According to r²SCAN, technetium mononitride (TcN) (Pm-3m, No. 221) has a shear modulus of 175.4 GPa and a Young's modulus of 451 GPa.
According to r²SCAN, Mn5Te8 (F-43m, No. 216) has a density of 5.83 g/cm³, an energy above competing phases of 34 meV/atom, a cohesive energy of 3.07 eV/atom and a states at Fermi level of 0.36 per eV per atom.
At the r²SCAN level, the Fe2Al2Ge(105) surface (I4/mmm, No. 139) shows a surface energy of 1.36 J/m2.
According to r²SCAN, the TiCr3Al2(0001) surface (P-3m1, No. 164) has a work function of 3.56 eV.